Computed values

Within transition-state theory on HSE06-D3(BJ)//r2SCAN+rVV10 (no better than guessing on published processes), the initial uptake of bis(tert-butylimido)bis(dimethylamido)molybdenum with no inhibitor on H/Si(100)-(2×1) (1 H per dimer atom) vs a-SiO₂ (OH density 4.1 nm⁻²) (precursor partial pressure 10 Pa) (remark: r2SCAN+rVV10 missed its lab check on sticking probabilities; first steps on ideal surfaces, not a film's selectivity; one patch of a glass that a learned potential made; the limits are for a further step that takes 1 s or no time; the slab has a lower form; this approach missed its lab check on selectivity; uptake on H-terminated Si may be too high; uptake on SiO2 may be too high) is found to have a lower-bound log10 uptake selectivity (rate on H-terminated Si over rate on SiO₂) at 150 °C of -4.1, a lower-bound log10 uptake selectivity (rate on H-terminated Si over rate on SiO₂) at 250 °C of -4.5, a lower-bound log10 uptake selectivity (rate on H-terminated Si over rate on SiO₂) at 350 °C of -4.7, an upper-bound log10 relative uptake rate on H-passivated Si with respect to SiO₂ at 150 °C of -1.1, an upper-bound log10 relative uptake rate on H-passivated Si with respect to SiO₂ at 250 °C of -2.1 and an upper-bound log10 relative uptake rate on H-passivated Si with respect to SiO₂ at 350 °C of -2.7.